Computed values

At the hybrid DFT (HSE06) level, Ag substituting for Bi in Au5CuBi in P4/mmm (1 in 4) shows a density of states N(E) averaged over approximately EF ± 0.4 eV of 0.281 states/eV per atom.
According to hybrid DFT (HSE06), a Hf atom occupying an Y lattice site (Hf_Y) (site 3 of 3) in Mg₄Y₅Ag in P4/mmm (site fraction 1/20) has a density of states N(E) averaged over approximately EF ± 0.4 eV of 0.779 states/eV per atom.